First-principles data

[r²SCAN] Ca₂Ni₇ZnAs₃ in I-4m2: NN Ni–As separation = 2.26 angstrom, shortest Ni–Ni bond length = 2.45 angstrom, NN Ni–Zn separation = 2.45 angstrom, NN Ca–As separation = 3.00 angstrom
[r²SCAN] Ca₄Ag₂Ge in R-3m: NN Ca–Ag separation = 3.13 angstrom, NN Ca–Ge separation = 3.14 angstrom
[r²SCAN] SrCa₄Mg₅ in P4/mmm: NN Ca–Mg separation = 3.42 angstrom, NN Sr–Mg separation = 3.63 angstrom
[r²SCAN] OsB2 in P63/mmc: shortest B–B bond length = 1.86 angstrom, NN Os–B separation = 2.21 angstrom
[r2SCAN+U] Ca₄Mn₃O₁₀ in Pbca: NN Mn–O separation = 1.88 angstrom, NN Ca–O separation = 2.28 angstrom
[r²SCAN] HfZrSbAs in P-6m2: NN Hf–As separation = 2.66 angstrom, NN Zr–As separation = 2.69 angstrom, NN Hf–Sb separation = 2.93 angstrom, NN Zr–Sb separation = 2.96 angstrom
[r²SCAN] HfNb₈B₁₂ in Immm: shortest B–B bond length = 1.81 angstrom, NN Nb–B separation = 2.37 angstrom, NN Hf–B separation = 2.47 angstrom
[r²SCAN] LaNiRhP₂ in P4/nmm: NN Ni–P separation = 2.30 angstrom, NN Rh–P separation = 2.46 angstrom, NN La–P separation = 3.05 angstrom